{"formula": "SrCa3Mn2O8", "sg": "P4mm", "xc": "PBE+U", "volume per atom [A^3/atom]": 12.2}
{"formula": "Ta2NbPO10", "sg": "Pm", "xc": "DFT-PBE", "volume per atom [A^3/atom]": 13.4}